First-principles data

## TaSe2 (tantalum(IV) selenide) [P6_3/mmc], at 4 gigapascals
DFT-LDA results
density of states within about 0.2 eV of the Fermi level: 0.820 states/eV per atom

## B2NSb [R3m]
DFT (PBEsol) results
density of states within about 0.2 eV of the Fermi level: 0.210 states/eV per atom
mean Fermi velocity: 4.823 10⁵ m/s

## PdCo5 [P-6m2]
DFT (PBE) results
density of states within about 0.2 eV of the Fermi level: 0.944 states/eV per atom
spin polarisation near the Fermi level: -66.07 %
largest spin moment on one atom: 1.768 μB

## ErNbO4 (erbium orthoniobate) [I-4m2], -1% (001) biaxial strain
DFT (PBEsol) results
remark: doubtful: the average over energy may be far from the value at the Fermi level itself, and can even change the other way
density of states within about 0.2 eV of the Fermi level: 1.071 states/eV per atom

## Ni3Sn [Fm-3m]
revPBE results
density of states within about 0.2 eV of the Fermi level: 0.747 states/eV per atom
mean Fermi velocity: 4.466 10⁵ m/s

## GaGeN2 [P63/mmc]
revPBE results
density of states within about 0.2 eV of the Fermi level: 0.355 states/eV per atom

## TaWCo6 [P-6m2], ε_biax = +1.5% in the (0001) plane, all other strains zero
DFT (PBE) results
density of states within about 0.2 eV of the Fermi level: 0.936 states/eV per atom

## MoSiC2 [P3m1]
DFT (PBEsol) results
remark: doubtful
density of states within about 0.2 eV of the Fermi level: 0.282 states/eV per atom

## NbWSe4 [P-6m2]
DFT (PBEsol) results
density of states within about 0.2 eV of the Fermi level: 0.464 states/eV per atom

## Ni4MgPb [P-6m2], at 10 gigapascals
DFT (PBEsol) results
density of states within about 0.2 eV of the Fermi level: 0.629 states/eV per atom

## In (indium metal) [Fm-3m]
DFT-LDA results
density of states within about 0.2 eV of the Fermi level: 0.442 states/eV per atom
mean Fermi velocity: 14.72 10⁵ m/s
energy relative to the bcc structure: -11.75 meV/atom
shear modulus (Hill average): 3.75 GPa
Young's modulus (Hill average): 10.98 GPa
Poisson's ratio (Hill average): 0.464
measured: In (I4/mmm): Young's modulus = 10.8 GPa (in tension), Poisson's ratio = 0.441 (polycrystal, 298 K); In (face-centred tetragonal, I4/mmm): shear modulus = 3.73 GPa

## MnFeCo6 [P4/mmm]
DFT (PBE) results
density of states within about 0.2 eV of the Fermi level: 1.408 states/eV per atom
spin polarisation near the Fermi level: -24.25 %
largest spin moment on one atom: 2.552 μB

## SbTaS4 [Cm]
DFT-LDA results
density of states within about 0.2 eV of the Fermi level: 0.290 states/eV per atom

## MoReS2Se2, 2D sheet, uniaxial ΔL/L_0 = +3% along the in-plane direction orthogonal to a shortest lattice vector
rSCAN results
density of states within about 0.2 eV of the Fermi level: 0.457 states/eV per atom

## AuSn2 [I4/mmm], ε_biax = -3.6% in the (001) plane, all other strains zero
revPBE results
density of states within about 0.2 eV of the Fermi level: 0.323 states/eV per atom
mean Fermi velocity: 10.52 10⁵ m/s

## Ti3Cr2N5 [C2/m], +1.6% (010) biaxial strain
DFT (PBEsol) results
density of states within about 0.2 eV of the Fermi level: 0.413 states/eV per atom
spin polarisation near the Fermi level: -7.17 %
largest spin moment on one atom: 1.909 μB
energy relative to the unstrained cell: 8.607 meV/atom
mean in-plane stress, positive in tension: 9.638 GPa

## ordered Si0.5Ge0.5 [P6_3/mmc]
GFN1-xTB (tight binding) results
density of states within about 0.2 eV of the Fermi level: 0.494 states/eV per atom
mean Fermi velocity: 6.309 10⁵ m/s
energy relative to the P3m1 structure: 368.1 meV/atom

## Fe7Co [Cmmm]
DFT (PBEsol) results
density of states within about 0.2 eV of the Fermi level: 0.869 states/eV per atom
spin polarisation near the Fermi level: 29.98 %
largest spin moment on one atom: 2.361 μB

## 3R-niobium(IV) sulfide
DFT (PBE) results
density of states within about 0.2 eV of the Fermi level: 0.870 states/eV per atom
mean Fermi velocity: 2.474 10⁵ m/s

## Pb2CGe [P-4m2]
DFT (r2SCAN) results
density of states within about 0.2 eV of the Fermi level: 0.309 states/eV per atom

## BN (boron nitride) [P-6m2]
DFT (PBEsol) results
density of states within about 0.2 eV of the Fermi level: 0.211 states/eV per atom
mean Fermi velocity: 8.862 10⁵ m/s
energy relative to the wurtzite structure: 2461 meV/atom

## TiCo3Al2 [P-3m1]
DFT (PBEsol) results
density of states within about 0.2 eV of the Fermi level: 0.580 states/eV per atom
spin polarisation near the Fermi level: 59.21 %
largest spin moment on one atom: 0.378 μB

## Fe2Co3Pt3 [Fmmm]
DFT (PBE) results
density of states within about 0.2 eV of the Fermi level: 0.824 states/eV per atom
spin polarisation near the Fermi level: -59.62 %
largest spin moment on one atom: 2.926 μB

## W3GeSi5 [Fmm2]
WC results
remark: doubtful
density of states within about 0.2 eV of the Fermi level: 0.109 states/eV per atom

## Pd2GeSi [P21/m], +1.5% uniaxial strain along [010]
LAK results
density of states within about 0.2 eV of the Fermi level: 0.251 states/eV per atom

## Ti3W4 [Fmmm], +1.6% uniaxial strain along [001]
DFT (PBEsol) results
density of states within about 0.2 eV of the Fermi level: 1.211 states/eV per atom

## ZnSnN2 [P-6m2]
LAK results
density of states within about 0.2 eV of the Fermi level: 0.216 states/eV per atom

## Cd3Ga [R-3m]
DFT-LDA results
density of states within about 0.2 eV of the Fermi level: 0.364 states/eV per atom
mean Fermi velocity: 9.232 10⁵ m/s

## SnCd2Se2Te [P3m1], in the unit cell of SnGe2Se2Te
rev-vdW-DF2 results
density of states within about 0.2 eV of the Fermi level: 0.142 states/eV per atom

## Ta6CN2 [C2/m]
DFT-LDA results
density of states within about 0.2 eV of the Fermi level: 0.404 states/eV per atom

## TaVCo6 [P-6m2], at 12 gigapascals
AM05 results
density of states within about 0.2 eV of the Fermi level: 0.889 states/eV per atom

## NbSe2 (niobium(IV) selenide), 2D sheet
AM05 results
density of states within about 0.2 eV of the Fermi level: 0.899 states/eV per atom